Simulation summary

When AgCuV2O4 (P-6m2) is calculated with PBEsol, the electronic density of states near the Fermi level (within about 0.2 eV) is 0.564 states/eV per atom, the spin polarization near E_F is -2.38 %, the shear modulus (VRH average) is 44.95 GPa, the E_Hill is 113.6 GPa, the C11 is 223.8 GPa and the C12 is 71.09 GPa. When Pt2B (P63/mmc) (+1.5% biaxial strain in the (0001) plane) is calculated with PET-OMat-S (machine-learned potential) (remark: without LO-TO splitting), the highest optical phonon frequency at Γ is 438 cm-1. We ran HSE06 on ordered Sc0.5Al0.5N (P4/mmm) (-1.2% biaxial strain in the (001) plane) and found that its V/N is 9.8 A^3/atom. When AgHfPd (P4/nmm) is calculated with r2SCAN+SOC (remark: doubtful: the average over energy may be far from the value at the Fermi level itself, and can even change the other way), the electronic density of states near the Fermi level (within about 0.2 eV) is 0.576 states/eV per atom. When AuGaSe2 (I-42m) is calculated with rVV10, the V/N is 27.5 A^3/atom. When ordered Mg0.4Cd0.6Se (R-3m) (on the lattice of Mg2Cd3S5) is calculated with GW (G₀W₀@r2SCAN), the calculated VBM–CBM gap is 0.92 eV. We ran PBEsol on MgPbPAs (I212121) and found that its ΔH_f is -0.09 eV per atom. When η-AuSn4 (Ccce) (+1.5% uniaxial strain along [100]) is calculated with r2SCAN, the calculated VBM–CBM gap is 0.00 eV.